Calculated properties

With r²SCAN+rVV10, we obtain for cubic rocksalt (B1) AlN with gallium and lutetium substituting 12.5% and 12.5% of the cations, respectively (no applied stress, one SQS realization with cell contents Al36Ga6Lu6N48) an effective coordination number of nitrogen of 5.7 and an average first-shell bond length of N of 2.070 Å.
Calculations on interstitial O at the coincidence interface of tetragonal MoSi2(110) with Ru(0001) (1.24 nm² of interface per solute atom, supercell with 7:19 surface cells, rotation angle 4.2°, in-plane strains in Ru of 1.6% and 1.3%) with RPBE (remark: the same calculation in r2SCAN missed its lab check; an idealized interface, with no sites tried inside the Ru; the conductor would break within itself first) yield a solute-induced change in the work of separation per solute atom in the Rice-Wang model, solute on the Ru side after fracture (negative = embrittling) of -2.58 eV.
With DD-RSH-CAM, we obtain for an interstitial oxygen atom in ordered GeSe0.75S0.25 in P-1, No. 2 (alloy with ordered site occupancies) (remark: a further charge may be stable; a lower state may be missing; this method missed its lab check) a max. stable charge state q of 0.00 e and a lowest stable charge state of -2 e.
With LAK on r²SCAN geometries, we obtain for a Ga atom (bonded to 5 O at 1.89 to 2.12 Å) in amorphous In-Ga-O with In:Ga = 1:2 (undefected host, quenched structure no. 5) (remark: such values missed their lab check; a learned potential made the glass) a ⁷¹Ga NMR quadrupolar coupling parameter C_Q of -22.1 MHz.
Calculations on Ge at the coincidence interface of Mo(110) with β-Si3N4(0001) (substituting for Mo 3.2 Å from the interface plane, one solute atom per 1.05 nm², matched at 15:2 surface cells, rotated by 19.5°, Si3N4 strained by 3.6% and 1.5%) with r²SCAN (remark: not checked against measurements; an idealized interface, with no sites tried inside the Si3N4) yield an impurity segregation energy with respect to the substitutional position in bulk Mo (negative = attractive) of -0.05 eV.
Calculations on ZnEt2 adsorbed on bare α-Al2O3(1-102) (molecularly adsorbed at 0.82 per nm²) with r²SCAN+rVV10 yield a shortest bond from adsorbate Zn to surface Al of 2.53 Å, a shortest bond from adsorbate C to surface Al of 2.32 Å, a shortest bond from adsorbate Zn to surface O of 2.18 Å, a largest Zn-C bond length change upon adsorption of 0.106 Å and a largest C-H bond length change upon adsorption of 0.017 Å.
With ωB97X-D3(BJ), we obtain for gaseous IrH(CH2CHCH2)(CH3O)(CO)2 a magnitude of the dipole moment of 2.37 D.
With HSE, we obtain for a defect pair of the oxygen vacancy and titanium at the zirconium position in monoclinic O2Zr in P21/c, No. 14 (charge-state-specific ground-state geometry) (remark: not checked against measurements) a (+2/+1) level relative to the valence band maximum of 3.21 eV, a rate of change with pressure of E_T − E_V for the (+2/+1) level of 7 meV/GPa and a d(E_C − E_T)/dp, +2/+1 level of -11 meV/GPa.
With HSE, we obtain for Hf on Si's site next to interstitial Cu in alpha-quartz SiO2 in P3221 (in its lowest form at each charge) (remark: the supercell may bias an open shell's anisotropy; not checked against measurements) a hydrostatic strain-induced shift in formation energy for charge state q = +2 at ΔV/V = -1.5%, with E_F at the valence band maximum of 46 meV, a hydrostatic strain-induced shift in formation energy for charge state q = +2 at ΔV/V = +1.5%, with E_F at the valence band maximum of -32 meV, a formation enthalpy change of the defect in charge state +2 with -2% equibiaxial strain in the (001) plane, Fermi energy at the valence-band edge of 186 meV, a formation enthalpy change of the defect in charge state +2 with +2% equibiaxial strain in the (001) plane, Fermi energy at the valence-band edge of -102 meV, a change in defect formation energy at -1% strain under uniaxial stress along [100] for charge state +2, most favorable orientation, Fermi level at the VBM of -24 meV and a change in defect formation energy at +1% strain under uniaxial stress along [100] for charge state +2, most favorable orientation, Fermi level at the VBM of -85 meV.
Calculations on the reaction Ir(CH2CHCHCH2)Cp(g) + 4/3 O3(g) → Ir(s) + CpH(g) + 5/6 CH2CHCHCH2(g) + 2/3 CO2(g) + 4/3 O2(g) with optB88-vdW//rev-vdW-DF2 (remark: this method missed its lab check, putting depositions too far uphill) yield a reaction energy (electronic) of -5.26 eV, a Gibbs free energy of reaction at 200 °C and 1 bar partial pressure of each gas of -6.48 eV, a Gibbs free energy of reaction at 300 °C and 1 bar partial pressure of each gas of -6.73 eV and a Gibbs free energy of reaction at 400 °C and 1 bar partial pressure of each gas of -6.97 eV.
With GGA-PBEsol, we obtain for layered hexagonal GaN alloyed with Mg and Zr (16.7% and 16.7% of the cation sublattice, respectively), flat layers imposed (epitaxially strained to the (0001) plane of the wurtzite phase at 0% biaxial strain, single Ga32Mg8Zr8N48 SQS) (remark: not checked against measurements) an a of 3.290 Å and a cell length c of 4.896 Å.
With HSE06 on r²SCAN+rVV10 geometries, we obtain for N_O at the 180° domain wall on (010) in polar orthorhombic ZrO2 (space group Pca2_1) (same tetragonal distortion in both domains, no polar-layer offset, q = -1, defect at nonpolar parent coordinates (0.25, 0.75, 0.25), 3-coordinate O site, 54 Å² of DW per defect) (remark: not checked against measurements; uncorrected for its images' field, which can attract the wall) an absolute domain-to-domain energy difference of the defect of 0.002 eV.